Computed values

We ran r2SCAN+rVV10 on BaGeSe2 in Pmc2_1, no. 26 (at 600 K) and found that its cutoff frequency for 50% of the phonon heat transport in 100 nm grains is 45 cm^-1 and its cutoff frequency for 90% of the phonon heat transport in 100 nm grains is 104 cm^-1.
When LaScO2S in P4mm, no. 99 is calculated with r²SCAN, the ion-clamped dielectric constant is 4.67, the ionic dielectric constant ε_ion is 8.86, the refractive index is 2.16, the optical birefringence is 0.028, the electronic zero-frequency reflectivity R(0) is 0.135 and the electronic dipole polarizability is 12.1 Å³ per formula unit.